Computed values

With r²SCAN+rVV10, we obtain for Th3ReSi4Cl in P-3m1 a calculated density of 8.50 g cm⁻³, a ΔE vs. competing phases of 107 meV atom⁻¹, a cohesion energy of 6.16 eV per atom and an electronic DOS g(EF) of 0.67 per eV per atom.

With HSE06, we obtain for RbBr3 in P4/mmm a calculated direct band gap of 2.37 eV.

With r²SCAN+U, we obtain for the potassium manganese vanadium oxide K2MnV2O7 in P-42_1m a mean atomic volume of 17.1 Å^3/atom.

Calculations on the radium lanthanum bismuth oxide Ra2LaBiO6 in C2/m with PBEsol yield a mean atomic volume of 17.3 Å^3/atom.

With r2SCAN, we obtain for intermetallic SmMn4Al8 in I4/mmm (remark: 4f moments left out) a net spin moment of 0.00 μB per atom.

Calculations on the strontium rhenium oxide SrReO3 in Pnma with r2SCAN yield a formation energy of -2.31 eV per atom.

With r2SCAN, we obtain for intermetallic BaAu4Ga4 in I422 a formation energy of -0.36 eV per atom.

With r2SCAN, we obtain for the thorium osmium germanide ThOsGe3 in I4mm a calculated band gap of 0.00 eV.

With HSE06, we obtain for the rubidium zinc oxide Rb2Zn3O4 in C2/c a mean atomic volume of 15.7 Å^3/atom.

Calculations on the scandium chromium boride ScCr2B4 in Immm (treated as non-magnetic) with r2SCAN yield a mean atomic volume of 8.9 Å^3/atom.

Calculations on the potassium molybdenum oxide K2MoO4 in I-42d with r2SCAN yield a calculated density of 2.56 g cm⁻³ and a cohesion energy of 4.91 eV per atom. Experiment gives K2MoO4 (monoclinic, C2/m) a density of 3.105 g/cm³ (X-ray powder diffraction).

Calculations on the zirconium ruthenium antimonide Zr5RuSb3 in P6_3/mcm with r2SCAN yield a formation energy of -0.72 eV per atom.